Computed values

compound, symmetry, system, functional, remark, result
gas-phase reaction SiH2Br2 + HF → SiHFBr2 + H2, -, -, PBE0-D3(BJ), -, 298 K reaction enthalpy -114.8 kJ/mol; entropy change of the reaction at 298 K and 1 bar -18 J/(mol K)
SnAu5, "R32, rhombohedral", -, r²SCAN + Boltzmann transport with electron-phonon scattering, this method missed its lab check on Hall coefficients for a constant mean free path, "ordinary RH (B ∥ a, B → 0, 295 K) -1.13 ×10⁻¹⁰ m³/C; ordinary Hall coefficient R0 in the low-field limit (T = 295 K, H ∥ c, negative for electrons) 0.043 ×10⁻¹⁰ m³/C; orientationally averaged weak-field ordinary Hall coefficient at 295 K -0.736 ×10⁻¹⁰ m³/C; Hall mobility μH limited by electron-phonon scattering (T = 295 K, from orientationally averaged quantities) 4.5 cm² V⁻¹ s⁻¹"
the product complex of the gas-phase ligand exchange B(CH3)3 + BH3 → BH(CH3)2 + BH2CH3, -, singlet, PW6B95-D3(BJ)//ωB97X-D3(BJ), not checked against measurements, "H(298 K) − ΣH(free reactants, 298 K) -132.7 kJ/mol"
low-density a-InGaZnO4 model with ρ = 5.53 g·cm⁻³, -, "O atom (neighbours Ga at 1.82 Å (which has 4 O), Zn at 1.99 Å (5 O), In at 2.09 Å (5 O); 2.48 Å from the defect) at an O vacancy holding one H (charge +1; as H on metal; the missing O was bonded to 1 In and 2 Ga; nearest metals Ga at 1.7 Å, In at 2.2 Å, Ga at 2.5 Å, Zn at 3.0 Å and Ga at 3.5 Å)", r²SCAN ΔSCF, "not checked against measurements; a learned potential made the glass; without the cell's charged background, about 0.2 eV higher per unit of positive charge", ΔBE(O 1s) relative to the O mean in the defect-free film 0.27 eV
a-SiO2 (4.1 OH/nm²), -, "tris(tert-butoxy)(hydroxy)silane adsorbed, 1.45 nm² supercell", ωB97M-V//r²SCAN+rVV10, not checked against measurements; one patch of a glass that a learned potential made; the slab has a lower form, molecular ΔE_ads (negative for binding) -1.57 eV
GaAs (F-43m) at a substitutional C doping level of 3.4×10²⁰ cm⁻³ (As-site dopant fraction x = 1.56%), -, "periodic neutral impurities, r2SCAN lattice of the undoped host", r2SCAN, not checked against measurements, "SOC-induced change in E_VBM − EF (undoped host, rigid-band approximation, same hole concentration) 0.086 eV"
gas-phase ion-pair formation e⁻ + Et2O → OEt⁻ + C2H5⁺ + e⁻, -, parent molecule: diethyl ether, B2GP-PLYP-D3(BJ)//ωB97X-D3(BJ), not checked against measurements, 0 K thermochemical threshold energy 9.98 eV
clean Ru(0001), -, "reacted H2 (split into 2 × H (on Ru)), at a coverage of 0.99/nm²", r²SCAN on r²SCAN+rVV10 geometries, other products may be lower, Φ (with adsorbate) 5.05 eV
amorphous Si3N4 with surface densities of 4.3 NH2 and 4.3 NH per nm², -, "reaction N-H* + AsH3 → N-AsH2* + H2, 1.16 nm² supercell", rev-vdW-DF2//r²SCAN+rVV10, not checked against measurements; its edge-sharing tetrahedra may be unusually reactive; one patch of a glass that a learned potential made; the slab has a lower form, "ΔE, separated reactants → adsorbed products 0.24 eV; ΔE_rxn (separated reactants → separated products) 0.35 eV; desorption energy of the gaseous by-product 0.10 eV"
gas-phase reaction Hf(CH3O)3Cp + cyclo[OSiH2OSiH2OSiH2] → Hf(OSiH2OSiH2OSiH2OCH3)(CH3O)2Cp, -, second reactant: a molecular model of a siloxane ring of three Si; surface modeled: silica, ωB97M-V//ωB97X-D3(BJ), not checked against measurements, activation enthalpy at 298 K relative to the separated reactants on the singlet surface -41.9 kJ/mol
HF2⁻-mediated Si–Ge bond scission in the SiGe model cluster Si(OH)3-GeH3 in water, -, "microsolvated by 3 extra waters, 1 mol/L etchant, associative route", r²SCAN-D4/SMD//B3LYP-D4, this method missed its lab check, "Gibbs free energy of the reactant complex relative to the separated reactants at 25 °C 3.3 kJ/mol; free energy of TS1 (Si–F formation with H transfer) relative to the isolated reactants at 25 °C 37.7 kJ/mol; Gibbs free energy of the first intermediate (adduct) relative to the separated reactants at 25 °C 26.9 kJ/mol; free energy of the second transition state (Si–Ge bond breaking and hydrogen transfer) with respect to the isolated reactants at 25 °C 32.7 kJ/mol; relative free energy of the bond-cleaved second intermediate bearing a new group on its center (25 °C, sum of isolated reactants set to zero) 1.7 kJ/mol; relative free energy of the product complex (PC) at 25 °C, with the sum of the isolated reactants set to zero -102.7 kJ/mol"
amorphous In-Ga-Zn oxide (In:Ga:Zn = 3:1:2), -, "O atom (bonded to 4 In at 2.10 to 2.32 Å), defect-free, quenched sample 7", r2SCAN, "such values missed their lab check; a learned potential made the glass; the sign means little, as η is near 1", C_Q (e²qQ/h) of ¹⁷O -1.79 MHz; quadrupole asymmetry parameter η 0.93
gaseous Ga(hfac), -, name: (hexafluoroacetylacetonato)gallium, PBE0-D3(BJ)//ωB97X-D3(BJ), not checked against measurements, ionisation energy (vertical) 9.69 eV; ionization energy (adiabatic) 8.98 eV; EA_vert 1.31 eV; adiabatic EA 1.86 eV; anion vertical electron detachment energy (VEDE) 2.40 eV
reaction Rh(acac)(CO)2* → Rh(CH3C(O)CHC(CH2)O)(CO)2* + H* on Rh(211), -, acac: acetylacetonate, harmonic transition-state theory on RPBE//rev-vdW-DF2, -, "log10 of the rate constant of the forward reaction in s⁻¹ at 200 °C 4.7; log10 of the rate constant of the forward reaction in s⁻¹ at 300 °C 6.1; log10 of the rate constant of the forward reaction in s⁻¹ at 400 °C 7.0; log10 of the reverse rate coefficient in s⁻¹ per surface site at 300 °C, for unit coverages of the reacting species 6.0; common logarithm of the reaction probability per molecule striking the surface from the gas at 300 °C 0.0"
Si2CN4, "Aea2, orthorhombic", point defect Al_i, r²SCAN with HSE06 band edges, a lower state may be missing; a charge may not be stable; an unsure finite-size correction; the carriers may be the host's own; the host's gap may be too narrow, (3-/4-) defect level above the top of the valence band 5.64 eV; (3-/4-) defect level below the bottom of the conduction band 0.13 eV
bare (-111) surface of monoclinic HfO2, -, "reaction Hf(NEtMe)4 → Hf(NEtMe)3* + NEtMe* (dissociative adsorption), 1.31 nm² surface cell", r²SCAN+rVV10, not checked against measurements, "overall reaction energy, from the separated reactants to the product -3.49 eV; reaction energy at the most stable site found, from separated reactants to product -4.24 eV"
aqueous [Ga(C2O4)(H2O)4]⁺, -, "octahedral, singlet, ligand bound by 2 carboxyl O; ligand, in any protonation state: oxalate", B3LYP-D4/C-PCM with 12 explicit outer waters, -, ⟨r(Ga–O_carboxyl)⟩ 1.996 angstrom; mean Ga–O(H2O) bond length 1.991 angstrom; number of H-bonds donated to outer-shell waters 8; number of H-bonds accepted by the solute from the outer waters 3
HI* + O* → OH* + I* on an Al/Co-terminated CoAl(110) slab, -, -, RPBE//rev-vdW-DF2, no saddle was found on the path, proposed-path barrier height with the reactants adsorbed far apart as the zero of energy 0.14 eV
CN-covered Si-terminated IrSi(011) (cell axes b < a < c), -, surface cell area 1.57 nm², rev-vdW-DF2, not checked against measurements; the surface itself rearranges, "E_f/adsorbate (mean) at 7.6 per nm², gas references CH4, NH3 and H2 2.49 eV; E_f/adsorbate (mean) at 8.3 per nm², gas references CH4, NH3 and H2 2.57 eV; E_f/adsorbate (mean) at 11.4 per nm², gas references CH4, NH3 and H2 2.99 eV"
metathesis reaction WCl5 + SiH(CH3)3 → WHCl4 + SiCl(CH3)3 in the gas phase, -, -, PW6B95-D3(BJ)//ωB97X-D3(BJ), not checked against measurements; strong spin-orbit coupling is left out, ΔHr(T = 298 K) -25.0 kJ/mol
Hf0.5Zr0.5O2 in the polar orthorhombic Pca2_1 phase, -, "(001) film, +2% biaxial strain, Hf16Zr16O64 SQS cell, single domain, axis 1 = long axis, axis 3 ∥ P (fluorite reference)", r²SCAN+rVV10, not checked against measurements, "out-of-plane d33,f of a substrate-clamped film -6.04 pm/V"
"Te-substituted Si3Ge (P-4m2, 2.08% of Si atoms replaced, dopant density 7.5×10²⁰ cm⁻³)", -, "ordered alloy, periodic array of neutral dopants, site beside 2 Si and 2 Ge, at the undoped r2SCAN lattice, site symmetry mm2, no spin-orbit coupling", HSE06 on r²SCAN geometries, "not checked against measurements; another form is close in energy, and other methods may prefer it; the sampled k-points may miss some valleys", εF − εc for the undoped host with a jellium background at matched electron concentration 0.566 eV
corundum (Al2O3), -, "point defect Ru_i, μ_tot(q = +1) = 1 μB, μ_tot(q = 0) = 2 μB", r2SCAN, the spin is unsure; such energies were too low in their lab check, "vertical photoluminescence energy for electron capture at charge +1 0.23 eV; vertical photoionization energy for electron emission from charge state 0 3.37 eV; vertical transition energy for radiative hole capture, initial charge state 0 3.78 eV; vertical photoionization energy for hole emission from charge state +1 6.92 eV"
Σ3 (111)[1-10] symmetric tilt grain boundary in CsCl-type NiAl, -, "pulled along its normal at 0 K with the lateral lattice held, 32-site bicrystal 4.0 Å across at its narrowest with boundaries 14 Å apart, 450 eV cutoff, strain counted from the clean bicrystal's length", r2SCAN, -, "distance between the Al-Ni neighbours that the load stretches most (at the highest stress) 3.27 Å; radius of the largest void, to the nearest nucleus (at the highest stress) 2.3 Å; largest lateral slip between neighbouring atoms (at the highest stress) 0.0 Å"
amorphous In-Ga-Zn-O (In:Ga:Zn = 2:1:1), -, "In atom (neighbours O at 2.05, 2.10, 2.10, 2.14 and 2.26 Å; nearest metal In at 3.07 Å; 2.22 Å from the defect) at an O vacancy (charge +2; the missing O was bonded to 3 In and 1 Zn; nearest metals In at 2.2 Å, In at 2.2 Å, In at 2.4 Å, Zn at 2.9 Å and In at 3.6 Å)", LAK on r²SCAN geometries, "such values missed their lab check, which had only other elements; a learned potential made the glass; includes a lasting rearrangement of the glass", quadrupole coupling constant C_Q of ¹¹⁵In 460 MHz; quadrupole asymmetry parameter η 0.38
an O vacancy with added N near the interface of amorphous HfO2 on amorphous In2O3, -, 6.5 Å into the amorphous In2O3 from interface 1, HSE06, one site in one model; shallow levels aren't counted; includes a wider rearrangement of the stack, q for E_VBM ≤ EF ≤ E_CBM in a-In2O3 4 e
zincblende GaAs, "F-43m, cubic", "point defect O_i, charge -2, atom: O with 4 Ga at 2.06 Å, part of the defect", r²SCAN ΔSCF, such values missed their lab check; one k-point can split like atoms by about 0.3 eV, "O 1s BE shift referenced to the oxygen-on-arsenic defect with charge +1 -2.42 eV; O 1s BE shift due to initial-state effects, relative to the O-on-As defect at q = +1 -2.48 eV; final-state screening term in ΔEB(O 1s) relative to O_As(q = +1) 0.06 eV"
polar orthorhombic (Pca21) Hf0.5Zr0.5O2 with Gd on 6.25% of the cation sites and compensating vacancies on 1.56% of the O sites, -, "(001) film at -3% biaxial strain, one quasi-random Hf15Zr15Gd2O63 cell, single domain, axis 1 the long one and 3 along the polarization as counted from fluorite", r²SCAN+rVV10, -, clamped-ion elastic constant C33 454 GPa
antiparallel bilayer of MoSe2 sliding from AbA BaB to AbA CbC stacking, -, "anion positions in capital letters, lowest atomic plane first", rev-vdW-DF2, not checked against measurements, in-plane lattice parameter a constrained to the monolayer value 3.294 angstrom
clean Si-Co-Si trilayer-terminated CoSi2(111), -, "O atom (in OH; bonded to H, and to Si of the surface) of reacted EtCOOH (split into C3H5O (on Co and Si) and OH (on Si)), at a coverage of 0.91/nm²", r²SCAN on r²SCAN+rVV10 geometries, other products may be lower, "Q_Bader of O (ground state) -1.44 e; net Bader charge of the core-ionized oxygen atom, core-hole charge included -0.92 e; increase in the adsorbate's Bader electron population with the core hole (an overestimate of the charge transfer) 0.39"
neutral hydrolysis of the B–O bond of the borosilicate glass model cluster B(OH)2–OSi(OH)3 in water, -, "associative pathway in pure water, 3 extra explicit H2O", ωB97M-V/C-PCM//B3LYP-D4, this method missed its lab check, activation free energy at 25 °C (largest rise from the reactants or any earlier minimum) 59.0 kJ/mol; log10(k_Eyring/s⁻¹) per bond at 25 °C in pure water 2.5
H-saturated Si(001)-(2×1) surface, -, "reaction SnCl2(g) + H* → SnHCl2* (insertion in a surface bond) at a surface Si atom, 2.36 nm² supercell", rev-vdW-DF2//r²SCAN+rVV10, not checked against measurements, energy barrier relative to the adsorbed reactants 1.49 eV; barrier height measured from the separated reactants 0.89 eV; energy barrier in the reverse direction 1.18 eV; overall Ea (max. rise from any state to a later state) 1.49 eV